Calculated properties

DFT-PBEsol run on HgIn2Se4 (Aem2) (remark: doubtful: the gap is so narrow that the bands may be inverted) finished: hole mass (harmonic mean over directions) = 0.557 m_e
DFT-PBE run on rhombohedral NaAg7O4 (#166) finished: hole mass (harmonic mean over directions) = 0.619 m_e
r²SCAN+rVV10 run on orthorhombic Ca2BiTaO6 (#25) (remark: doubtful) finished: hole mass (harmonic mean over directions) = 1.209 m_e
rSCAN run on BiSbTe3, ultrathin sheet, isotropic in-plane strain of +0.75% finished: hole mass (harmonic mean over directions) = 0.577 m_e
DFT-PBEsol run on monoclinic Ga2InBN4 (#6) (remark: doubtful) finished: hole mass (harmonic mean over directions) = 0.456 m_e
DFT (LDA) run on orthorhombic CuPS2 (#62) (remark: doubtful: the gap is so narrow that the bands may be inverted) finished: hole mass (harmonic mean over directions) = 0.984 m_e
DFT (LDA) run on orthorhombic BaCaZr2O6 (#38), cell parameters taken from BaSrZr2O6 finished: hole mass (harmonic mean over directions) = 1.808 m_e
DFT-r2SCAN run on orthorhombic silicon(IV) oxide (SiO2) (#46), under biaxial strain of +1.5% in the (001) plane (remark: doubtful) finished: hole mass (harmonic mean over directions) = 4.211 m_e
DFT-r2SCAN run on Mg3Zn2O5 (R-3m), -1.5% biaxial strain in the (0001) plane finished: hole mass (harmonic mean over directions) = 1.208 m_e
BLYP run on rhombohedral CaSc2ZrO6 (#155) finished: hole mass (harmonic mean over directions) = 0.819 m_e
DFT-PBE run on rhombohedral KNbO3 (R3m), +0.5% uniaxial strain along [11-20] (remark: doubtful) finished: hole mass (harmonic mean over directions) = 1.649 m_e
DFT (LDA) run on orthorhombic AgCuZrS3 (#63) finished: hole mass (harmonic mean over directions) = 0.551 m_e
DFT-PBEsol run on SnSi4Ge5 (I-4), +1% uniaxial strain along [100] finished: hole mass (harmonic mean over directions) = 0.119 m_e, energy relative to the unstrained cell = 0.724 meV/atom, uniaxial stress, positive in tension = 1.063 GPa
DFT-PBE run on Cu2InAlO4 (R-3m) (remark: doubtful) finished: hole mass (harmonic mean over directions) = 2.241 m_e
DFT-PBEsol run on monoclinic MgCd2ZnO4 (#6) finished: hole mass (harmonic mean over directions) = 0.375 m_e
DFT-PBE run on orthorhombic InGaN2 (#31), under biaxial strain of +2% in the (001) plane (remark: doubtful: the gap is so narrow that the bands may be inverted) finished: hole mass (harmonic mean over directions) = 0.121 m_e